First-principles data

[r2SCAN] CaYON (P4/mmm): electron density of states mass = 0.41 m_e, effective density of conduction states at 300 K = 6.6e+18 per cm³, distance to the next conduction band = 2.64 eV, hole mass = 0.42 m_e, hole density of states mass = 1.0 m_e, effective density of valence states at 300 K = 2.5e+19 per cm³
[r²SCAN+U] Na2Ni3Cl8 (R-3m, rhombohedral): electron density of states mass = 13 m_e, effective density of conduction states at 300 K = 1.2e+21 per cm³, distance to the next conduction band of its spin = 0.01 eV, hole mass = 3.1 m_e, hole density of states mass = 6.0 m_e, effective density of valence states at 300 K = 3.7e+20 per cm³
[r²SCAN+rVV10] C17H16AgClN2 (P-1, triclinic): electron density of states mass = 1.9 m_e, effective density of conduction states at 300 K = 6.3e+19 per cm³, distance to the next conduction band = 0.18 eV, hole mass = 34 m_e, hole density of states mass = 12 m_e, effective density of valence states at 300 K = 1e+21 per cm³
[r²SCAN+U] MnFe3Sb2(PO4)6 (P1, triclinic): electron density of states mass = 3.4 m_e, effective density of conduction states at 300 K = 1.6e+20 per cm³, distance to the next conduction band of its spin = 0.52 eV, distance to the conduction bottom of the other spin = 0.53 eV, hole mass = 7.8 m_e, hole density of states mass = 5.5 m_e
[r²SCAN+U] Li2CeMoO4 (I-4m2, tetragonal): electron density of states mass = 2.4 m_e, effective density of conduction states at 300 K = 9.4e+19 per cm³, distance to the next conduction band of its spin = 0.26 eV, hole density of states mass = 34 m_e, effective density of valence states at 300 K = 5e+21 per cm³, distance to the next valence band of its spin = 2.24 eV
[r2SCAN] K3Nb3O6(BO3)2 (P-62m, hexagonal): electron density of states mass = 0.66 m_e, effective density of conduction states at 300 K = 1.3e+19 per cm³, distance to the next conduction band = 0.41 eV, hole mass = 5.8 m_e, hole density of states mass = 14 m_e, effective density of valence states at 300 K = 1.2e+21 per cm³
[r²SCAN+rVV10] C17H16N2O5 (Cc, monoclinic): electron density of states mass = 24 m_e, effective density of conduction states at 300 K = 3e+21 per cm³, distance to the next conduction band = 0.00 eV, hole mass = 18 m_e, hole density of states mass = 14 m_e, effective density of valence states at 300 K = 1.4e+21 per cm³
[r²SCAN+U] Mg30ZnVO32 (P4/mmm, tetragonal): electron density of states mass = 0.25 m_e, effective density of conduction states at 300 K = 3.2e+18 per cm³, distance to the next conduction band of its spin = 1.33 eV, distance to the conduction bottom of the other spin = 0.07 eV, hole density of states mass = 21 m_e, effective density of valence states at 300 K = 2.4e+21 per cm³
[r²SCAN+rVV10] RbGeCl5 (Imm2): electron density of states mass = 1.5 m_e, effective density of conduction states at 300 K = 4.7e+19 per cm³, distance to the next conduction band = 2.84 eV, hole mass = 2.8 m_e, hole density of states mass = 3.1 m_e, effective density of valence states at 300 K = 1.4e+20 per cm³
[r2SCAN] CaMnPH (P4/nmm, tetragonal): electron density of states mass = 2.2 m_e, effective density of conduction states at 300 K = 8.4e+19 per cm³, distance to the next conduction band of its spin = 0.00 eV, hole mass = 1.1 m_e, hole density of states mass = 1.7 m_e, effective density of valence states at 300 K = 5.6e+19 per cm³
[r²SCAN+rVV10] C30H18N4O6 (P1, triclinic): electron density of states mass = 5.7 m_e, effective density of conduction states at 300 K = 3.4e+20 per cm³, distance to the next conduction band = 0.11 eV, hole mass = 43 m_e, hole density of states mass = 14 m_e, effective density of valence states at 300 K = 1.3e+21 per cm³
[r²SCAN+rVV10] K2AgCl4 (P4/mmm, tetragonal): electron density of states mass = 15 m_e, effective density of conduction states at 300 K = 1.4e+21 per cm³, distance to the next conduction band of its spin = 3.07 eV, hole mass = 4.3 m_e, hole density of states mass = 10 m_e, effective density of valence states at 300 K = 8.5e+20 per cm³